Formula & Space group & System & Functional & Remark & Result \\
\hline
amorphous Si$_3$N$_4$ film surface with NH$_2$ and NH site densities of 4.3 and 4.3 nm⁻², respectively & - & reaction [C2H3O2]* + Hf(NMe2)4 → NMe2* + [C2H3O2]Hf(NMe2)3 (Hf(NMe2)4 = tetrakis(dimethylamido)hafnium) at a full inhibitor layer of acetic acid (bound by AcOH + NH2* → C2H3O2* + NH3; 4.3 per nm²), less one molecule per cell,, 1.16 nm² supercell, gas pressure 10 Pa & transition-state theory on rev-vdW-DF2//r2SCAN+rVV10 & not checked against measurements; from a constrained structure, not a true saddle; its edge-sharing tetrahedra may be unusually reactive; one patch of a glass that a learned potential made; the slab has a lower form; with estimated vibrations & log10 of the first-order rate constant for reaction of the adsorbed species, in s⁻¹, at 250 °C -1.4 \\
dissociation of VBr$_4$ into VBr$_3$ and Br in the gas phase & - & - & r2SCAN-D4//ωB97X-D3(BJ) & not checked against measurements & BDE at 0 K 2.88 eV \\
gaseous SnF4(OMe2) & - & - & PBE0-D3(BJ) & - & d_Sn-F (central atom-ligand bond) 1.904 angstrom; d_Sn-O (central atom-ligand bond) 2.249 angstrom; IAO charge on the central Sn 2.16 e; QTAIM charge on the central Sn 2.74 e \\
amorphous InGaZnO$_4$ & - & Ga atom (neighbours O at 1.85, 1.86 and 1.97 Å; H at 1.55 Å; nearest metal Ga at 2.99 Å; 1.55 Å from the defect) at interstitial H (charge -1; as H on metal; nearest metals Ga at 1.6 Å, Zn at 2.9 Å, Ga at 3.2 Å, In at 3.2 Å and Ga at 3.3 Å) & HSE06 on r2SCAN geometries & such values missed their lab check; a learned potential made the glass; usually not the lowest form at this charge & ⁷¹Ga C_Q 37.5 MHz; asymmetry parameter of the nuclear quadrupole interaction 0.43 \\
Al(100) without adsorbates & - & recoil ejection of Al from the surface, kick 25° from the outward normal at a random open azimuth to the Al atom, which has 8 Al-Al bonds to the surface and is outermost, 1.27 nm² cell at 0 K, one trajectory after a recoil of 5.666 eV & r2SCAN molecular dynamics & - & magnetisation integrated within the Al's atomic spheres at t = 77.48 fs 0.00 μ_B; magnetisation integrated within the Al's atomic spheres at t = 95.29 fs 0.00 μ_B; magnetisation integrated within the Al's atomic spheres at t = 117.26 fs 0.09 μ_B; magnetisation integrated within the Al's atomic spheres at t = 145.65 fs 0.10 μ_B \\
BaPtSi & No. 198 & at the r2SCAN equilibrium geometry & r2SCAN & - & G/A (ballistic) across (001) 0.169 ×10¹⁵ S/m²; G/A (ballistic) across (110) 0.177 ×10¹⁵ S/m²; G/A (ballistic) across (111) 0.180 ×10¹⁵ S/m² \\
bare Mo(110) & - & reaction MoO2Cl2 → MoO2Cl* + Cl* at a full inhibitor layer of diethyl sulfide (bound by Et2S → C2H5S* + C2H5*; 2.6 per nm²), less one molecule per cell,, 1.54 nm² cell, gas at 10 Pa & transition-state theory on optB88-vdW//r2SCAN+rVV10 & not checked against measurements; an upper limit; the reference layer relaxed to a lower form; with estimated vibrations & lg(r$_{net}$ / s⁻¹) per site, competing pathways excluded, T = 250 °C 4.2; lg(r$_{net}$ / s⁻¹) per site, competing pathways excluded, T = 400 °C 4.2; lg(r$_{net}$ / s⁻¹) per site, competing pathways excluded, T = 550 °C 4.1 \\
a-TiO$_2$ (4.1 OH/nm²) & - & dimethylbis(methylcyclopentadienyl)hafnium adsorbed, lateral cell area: 1.46 nm² & rev-vdW-DF2//r2SCAN+rVV10 & not checked against measurements; one patch of a glass that a learned potential made & molecular adsorption energy (negative if bound) -1.04 eV \\
the reaction SiCl2* → SiCl* + Cl* on Si-terminated PtSi(011) (axes b < a < c) & - & - & RPBE//rev-vdW-DF2 & not checked against measurements & reaction energy with each species adsorbed separately -0.52 eV \\
(Ca, Si)-codoped w-AlN with Ca on 16.7% and Si on 16.7% of cation sites & - & (0001) film, biaxial strain ε = -2%, one Al$_{32}$Ca$_8$Si$_8$N$_{48}$ quasirandom cell, no domain walls & LDA & not checked against measurements; functionals disagree widely & 33 component of the piezoelectric stress tensor e 0.96 C/m2 \\
H$_2$* → 2 H* on O-precovered Rh(111) (9.9 O/nm²) & - & simulation cell of 1.01 nm² in the surface plane & r2SCAN+rVV10//rev-vdW-DF2 & the same calculation in rev-vdW-DF2 missed its lab check on clean surfaces' barriers; the layer rearranges into a higher form than its reference, and a lower one may exist; the search may have missed a lower arrangement of the layer; getting through the layer probably has a higher barrier; the slab's lower magnetic state isn't used; it binds differently on the clean surface & transition-state energy relative to that on the clean surface, both referenced to the gas phase 0.79 eV \\
GaN (gallium nitride) & No. 186 & ordered alloy with indium at a site fraction x = 1/2 on the gallium sublattice, wurtzite, charge-neutral GaInN$_2$ supercell, space group P3m1, In occupying entire (0001) planes, uniaxial tension along [0001], other stress components relaxed & r2SCAN & - & interatomic distance of the most elongated In-N neighbor pair at 0% strain in tension 2.176 angstrom; interatomic distance of the most elongated In-N neighbor pair at 1% strain in tension 2.186 angstrom; interatomic distance of the most elongated In-N neighbor pair at 2.5% strain in tension 2.203 angstrom; interatomic distance of the most elongated In-N neighbor pair at 5% strain in tension 2.240 angstrom; interatomic distance of the most elongated In-N neighbor pair at 7.5% strain in tension 2.286 angstrom; interatomic distance of the most elongated In-N neighbor pair at 10% strain in tension 2.343 angstrom \\